DFT results

Calculations on a 2D sheet of ordered W0.5Mo0.5Te2 (-1.6% biaxial strain in its plane) with HSE06 yield an ionisation energy of 5.04 eV.
Calculations on IrCoAl2 intermetallic (#225) with PET-OMat-S (machine-learned potential) yield a volume per atom of 12.8 A^3/atom.